Computed values

tetragonal CrBaS2 (space group P4/nmm, no. 129), copper at the chromium position, 1 out of 8 by vdW-DF-C09 (remark: doubtful: it includes the strain energy of another functional's geometry) → ΔE_sub -0.07 eV
monoclinic SnZrS2Se2 (space group C2/m, no. 12) by rev-vdW-DF2 (remark: doubtful: it relaxed to a cell whose proportions differ from the given one's by over 8%) → density of states within about 0.4 eV of the Fermi energy 0.316 states/eV per atom
monoclinic Sn3InPt2Sr2(010) surface (space group Cm, no. 8), 4.4 Å thick layer by PET-MAD-S 1.6 (machine-learned potential) → surface energy σ 0.92 J m⁻²
MoCr (space group Fd-3m), (001) surface, 12.0 Å film by DFT-HSE06 (remark: doubtful) → net spin moment 0.42 μB/atom
monoclinic copper antimony disulphide(110) surface (space group C2/c, no. 15), 4.9 Å thick layer by DFT-r2SCAN (remark: doubtful: it includes the strain energy of another functional's geometry) → surface energy σ 0.08 J m⁻²
tetragonal manganese mononitride(110) surface (space group I4/m, no. 87), 5.3 Å thick layer by DFT-PBEsol → surface energy σ 0.98 J m⁻²
Ir2Sc4Si, (0001)-oriented slab, film thickness ~15 Å, plane indexed on the ordered lattice by MS-B86bl → electron work function 2.44 eV
alpha-elemental boron (space group R-3m, no. 166), chromium at a substitutional site (7-fold site), 1 out of 48 by DFT-HSE06 (remark: doubtful: it includes the strain energy of another functional's geometry) → ΔE_sub 1.86 eV
monoclinic BiSbP2Te6 (space group Cm, no. 8) by PET-OMat-S (machine-learned potential) (remark: doubtful: it includes the strain energy of another functional's geometry) → E_mix (ref. SbPTe3 and BiPTe3, both C2/m) -0.122 meV/atom
HfZr3Au2 (space group P4mm), (110) surface, 9.2 Å film by optB86b-vdW → calculated E_gap 0.00 eV
tetragonal Pt4Fe(110) surface (space group I4/m, no. 87), 13.0 Å thick layer by DFT-r2SCAN → density of states within about 0.2 eV of the Fermi energy 0.917 states/eV per atom, spin polarization near the Fermi level -29.92 %, maximum site-projected spin moment 3.511 μ_B
cubic Co5Zr (space group F-43m, no. 216), neutral cobalt monovacancy (16-fold site), supercell size: 24 atoms by DFT-r2SCAN → density of states within about 0.4 eV of the Fermi energy 0.946 states/eV per atom, spin polarization near the Fermi level -62.56 %, net μ_spin per cell 27.59 μ_B, maximum site-projected spin moment 1.891 μ_B
orthorhombic Sr8S2Te5Se (space group Immm, no. 71) by DFT-HSE06 → calculated E_gap 2.57 eV
hexagonal BaKSb (space group P6_3/mmc, no. 194) by PET-OMAD-S (machine-learned potential) → compression modulus 23 GPa
monoclinic Bi2Ca2Te3SeBr2 (space group Cm, no. 8) by DFT-PBEsol → average volume per atom 33.7 Å3/atom
rhombohedral yttrium orthoscandate(10-11) surface (space group R-3, no. 148), 9.1 Å thick layer by HSE03+SOC → calculated direct band gap 4.051 eV
ScIn3GaN5 (space group Imm2), Ge substituting for In (site 1 of 3), 1 in 15 by AM05 (remark: doubtful: it includes the strain energy of another functional's geometry) → ΔE_sub -0.51 eV
hexagonal AlPtMg2 (space group P6_3/mmc, no. 194) by PET-OMAD-S (machine-learned potential) → softest optical mode frequency at q = 0 (negative if unstable) 69.74 cm^-1
orthorhombic PbLa2O5 (space group Pbam, no. 55) by DFT-r2SCAN → average volume per atom 14.2 Å3/atom
orthorhombic Co3Mo2Si4 (space group Imm2, no. 44) by DFT-r2SCAN → density of states within about 0.4 eV of the Fermi energy 0.669 states/eV per atom
monoclinic neptunium disilicide (space group C2/c, no. 15), scandium at the neptunium position, 1 out of 8 by DFT-PBEsol → a-axis length 5.463 Å, lattice parameter b 5.457 Å, lattice parameter c 7.531 Å, mean dopant-site bond length (CN = 12) 2.981 Å, relative change in volume per atom -0.703 %
monoclinic Sb2AsS2 (space group C2/m, no. 12), gold at the antimony position (3-fold site), 1 out of 12 by HSE06+D3(BJ) (remark: doubtful: it includes the strain energy of another functional's geometry) → ΔE_sub 1.81 eV
orthorhombic HfBiCuS4 (space group Imma, no. 74) by DFT-HSE06 → calculated largest spacing between adjacent energy levels near the Fermi level 1.259 eV, calculated ε(lowest unoccupied) − ε(highest occupied) 1.259 eV
In3GaSe4 (space group P-6m2), Sb substituting for Se (site 1 of 4), 1 in 24 by DSH → calculated largest spacing between adjacent energy levels near the Fermi level 0.524 eV, maximum site-projected spin moment 0.346 μ_B
sanguite (potassium trichlorocuprate(II)), (010) surface plane, 13.7 Å thick layer by DFT-r2SCAN (remark: not the ground state; doubtful: it includes the strain energy of another functional's geometry) → surface energy σ 0.23 J m⁻²
cubic RhFe2Ti (space group F-43m, no. 216) by DFT-PBEsol (remark: without LO-TO splitting) → highest optical phonon frequency at Γ 256 cm^-1
monoclinic ZnAu8Hf2 (space group C2/m, no. 12), neutral gold antisite on the hafnium site, supercell size: 33 atoms by DFT-HSE06 → density of states within about 0.4 eV of the Fermi energy 0.255 states/eV per atom
monoclinic Zr3GeSi (space group C2/m, no. 12), indium at the silicon position, 1 out of 6 by DFT-r2SCAN → a-axis length 10.18 Å, lattice parameter b 10.24 Å, lattice parameter c 3.732 Å, mean dopant-site bond length (CN = 9) 2.882 Å, relative change in volume per atom 1.825 %
orthorhombic ZrSSe (space group Pmn2_1, no. 31), two-dimensional structure, 2-layer stack by HSE06+D3 → conduction band minimum below the vacuum level 5.04 eV
Zr3TiS8, neutral S vacancy (next to 1 Ti and 2 Zr) in a sheet, 36-atom cell by DFT-r2SCAN → distance between the outermost atomic planes 3.078 Å, mean radial shift ⟨Δr⟩ of the defect's first neighbours (negative if inward) 0.425 Å, max. displacement of host atoms 0.443 Å
Sc4GeN3 (space group P63/mmc) by DFT-HSE06 → elastic constant C33 324.7 GPa, elastic constant C44 116.9 GPa, ν_VRH 0.203
TaMo3W2Al2 (space group I4mm) by DFT-PBEsol → vL (polycrystal) 5.020 km s⁻¹, transverse elastic wave velocity in the polycrystal 2.221 km s⁻¹, Debye temperature ΘD from the average sound velocity 298.8 K